Simulation summary

Q: What does ωB97M-V//ωB97X-D3(BJ) give for the gas-phase dissociation NiCpF⁺ → NiCp + F⁺ (remark: not checked against measurements; spin-contaminated)?
A: The energy of dissociation at 0 K is 13.80 eV.

Task: estimate the r2SCAN with HSE06 band edges result for Ta on Al's site in α-Al2O3 in R-3c (remark: such peaks were too low in GaN).
Answer: photoluminescence peak energy for radiative recombination of a valence-band hole with the defect in charge state +1 3.42 eV